Q: What does PBEsol give for Mg2TaPt3 [#123]?
A: The elastic constant C33 is 214.1 GPa, the elastic constant C44 is 103.9 GPa, the Poisson's ratio (Hill average) is 0.279, the longitudinal speed of sound in a polycrystal is 4.353 km/s, the transverse speed of sound in a polycrystal is 2.409 km/s and the elastic Debye temperature is 320.1 K.

Q: What does PBEsol give for CoAuCu4Sn6 [#164]?
A: The elastic constant C33 is 157.8 GPa, the elastic constant C44 is 62.03 GPa, the Poisson's ratio (Hill average) is 0.317, the longitudinal speed of sound in a polycrystal is 4.132 km/s, the transverse speed of sound in a polycrystal is 2.139 km/s and the elastic Debye temperature is 269.3 K.

Q: What does PBEsol give for Sr5Ga2Bi [#140]?
A: The elastic constant C33 is 30.28 GPa, the elastic constant C44 is 21.66 GPa and the Poisson's ratio (Hill average) is 0.273.

Task: estimate the PBEsol result for SrNi2Zn3 [#191].
Answer: elastic constant C33 170.7 GPa, elastic constant C44 51.68 GPa, Poisson's ratio (Hill average) 0.295, longitudinal speed of sound in a polycrystal 4.658 km/s, transverse speed of sound in a polycrystal 2.513 km/s and elastic Debye temperature 331.1 K

Q: What does PBEsol give for Ti4TaN4 [#87]?
A: The elastic constant C33 is 485.1 GPa, the elastic constant C44 is 133.4 GPa, the Poisson's ratio (Hill average) is 0.254, the longitudinal speed of sound in a polycrystal is 7.989 km/s, the transverse speed of sound in a polycrystal is 4.588 km/s and the elastic Debye temperature is 694.1 K.

Q: What does PBEsol give for Z-phase TaCrN [P4/nmm]?
A: The elastic constant C33 is 560.3 GPa, the elastic constant C44 is 137.3 GPa, the Poisson's ratio (Hill average) is 0.257, the longitudinal speed of sound in a polycrystal is 6.763 km/s, the transverse speed of sound in a polycrystal is 3.869 km/s and the elastic Debye temperature is 577.9 K.

Task: estimate the PBEsol result for Hf3Zr3GaBi2 [#189].
Answer: elastic constant C33 149.8 GPa, elastic constant C44 67.80 GPa, Poisson's ratio (Hill average) 0.289, longitudinal speed of sound in a polycrystal 4.172 km/s, transverse speed of sound in a polycrystal 2.273 km/s and elastic Debye temperature 270.5 K

Q: What does PBEsol give for KAuCl2 [P63/mmc]?
A: The elastic constant C33 is 24.86 GPa, the elastic constant C44 is 0.88 GPa, the Poisson's ratio (Hill average) is 0.427, the longitudinal speed of sound in a polycrystal is 1.980 km/s, the transverse speed of sound in a polycrystal is 0.706 km/s and the elastic Debye temperature is 71.40 K.

Task: estimate the PBEsol result for Ta4AlB10 [#191].
Answer: elastic constant C33 414.0 GPa, elastic constant C44 120.8 GPa and Poisson's ratio (Hill average) 0.242

Q: What does PBEsol give for BaIn2Ir4Sn4 [#121]?
A: The elastic constant C33 is 242.0 GPa, the elastic constant C44 is 80.50 GPa, the Poisson's ratio (Hill average) is 0.259, the longitudinal speed of sound in a polycrystal is 4.445 km/s, the transverse speed of sound in a polycrystal is 2.536 km/s and the elastic Debye temperature is 300.1 K.

Q: What does HSE06 give for NiCu2Al [I4/mmm]?
A: The elastic constant C33 is 191.4 GPa, the elastic constant C44 is 72.38 GPa and the Poisson's ratio (Hill average) is 0.358.

Task: estimate the PBEsol result for Zn3Ga2Sn3N8 [#81].
Answer: elastic constant C33 209.5 GPa, elastic constant C44 106.1 GPa and Poisson's ratio (Hill average) 0.299

Q: What does PBEsol give for Ti5Ru3 [#123]?
A: The elastic constant C33 is 311.9 GPa, the elastic constant C44 is 88.05 GPa, the Poisson's ratio (Hill average) is 0.283, the longitudinal speed of sound in a polycrystal is 6.453 km/s, the transverse speed of sound in a polycrystal is 3.547 km/s and the elastic Debye temperature is 481.7 K.

Task: estimate the HSE06 result for LaYRu2Si2 [#99].
Answer: elastic constant C33 86.76 GPa, elastic constant C44 40.13 GPa and Poisson's ratio (Hill average) 0.238

Task: estimate the HSE06 result for La3Rh9B2Ge [P-3m1].
Answer: elastic constant C33 192.8 GPa, elastic constant C44 77.31 GPa and Poisson's ratio (Hill average) 0.382

Q: What does PBEsol give for Zr4SnPN2 [#187]?
A: The elastic constant C33 is 301.6 GPa, the elastic constant C44 is 121.6 GPa, the Poisson's ratio (Hill average) is 0.263, the longitudinal speed of sound in a polycrystal is 6.468 km/s, the transverse speed of sound in a polycrystal is 3.670 km/s and the elastic Debye temperature is 483.4 K.